First-principles data

Task: estimate the PBE0-D3(BJ)//ωB97X-D3(BJ) result for gaseous VCl3(NCO) (name: trichloro(isocyanato)vanadium) (remark: not checked against measurements).
Answer: vertical ionization potential 9.30 eV, IP_ad 9.00 eV, vertical electron affinity 3.44 eV, electron affinity (adiabatic) 3.99 eV and vertical detachment energy of the anion 4.47 eV

Q: What does B2GP-PLYP-D3(BJ)//ωB97X-D3(BJ) give for gaseous Pt(CO)3(PH3) (name: tricarbonyl(phosphine)platinum) (remark: not checked against measurements)?
A: The vertical ionization potential is 8.58 eV, the IP_ad is 7.88 eV, the AEA (anion consists of loosely bound fragments) is 0.69 eV and the anion vertical detachment energy (anion consists of loosely bound fragments) is 1.44 eV.